DFT results

Task: estimate the PW6B95-D3(BJ)//ωB97X-D3(BJ) result for the bimolecular gas-phase abstraction step CH3 + MoOCl4 → CH3Cl + MoOCl3 (remark: the same calculation in ωB97M-V missed its lab check on activation energies).
Answer: activation enthalpy at 298 K relative to the separated reactants on the doublet surface -16.5 kJ/mol

Task: estimate the CCSD(T)//PBE0-D3(BJ) result for the gas-phase reaction Al(CH3CH(CH2)CH3)2(EtCp) → AlH(CH3CH(CH2)CH3)(EtCp) + CH3C(CH2)CH3 (remark: the same calculation in ωB97M-V missed its lab check on main-group barriers).
Answer: activation enthalpy at 298 K (one step) 141.0 kJ/mol

Q: What does r²SCAN-D4//ωB97X-D3(BJ) give for the ligand-exchange channel of the gas-phase MoF6 + SiH3N(CH3)2 reaction leading to Mo(N(CH3)2)F5 + SiH3F (remark: not checked against measurements)?
A: The activation enthalpy at 298 K relative to the separated reactants on the singlet surface is -5.6 kJ/mol.

Task: estimate the PBE0-D3(BJ)//ωB97X-D3(BJ) result for the gas-phase abstraction Ir(acac)(cod) + H → Ir(CH3C(O)CHC(CH2)O)(cod) + H2 (acac: acetylacetonate, cod: 1,5-cyclooctadiene) (remark: the same calculation in ωB97M-V missed its lab check on activation energies).
Answer: activation enthalpy at 298 K relative to the separated reactants on the doublet surface 14.4 kJ/mol